First-principles data

According to r2SCAN+rVV10, an inhibitor layer of 1,3-dimethylimidazol-2-ylidene (bound by IMe → C5H7N2* + ½ H2) on clean W(110) (surface cell area 1.48 nm², 0.7 molecules nm⁻²) has a van der Waals surface coverage of 0.25, a largest opening diameter of 7.9 Å and a ⟨z_top⟩ of the adsorbed molecules relative to the surface of 4.2 Å.